orthorhombic Ga2Se3 / r²SCANh / total magnetic moment per atom 0.00 Bohr magnetons per atom
GeMoSe5 (P-1) / r²SCAN+rVV10 / ΔE_f -0.43 eV atom⁻¹
chalcopyrite BeCN2 (I-42d) / diffusion Monte Carlo on cohesion (with LDA's fixed nodes) / DMC cohesive energy 5.63 eV atom⁻¹
CuBS2(110) (Pmc2_1) / r2SCAN / surface formation energy 0.24 J m-2